Calculations on a Ga atom (bonded to 4 O at 1.82 to 1.90 Å) in a-InGaZnO4 (cooling rate 3 K/ps) (sample 5, generated by quenching, no defect introduced) with r2SCAN (remark: such values missed their lab check; a learned potential made the glass) yield a ⁷¹Ga quadrupole coupling C_Q (eQV_zz/h) of 18.6 MHz and an asymmetry parameter η of the electric field gradient tensor of 0.66.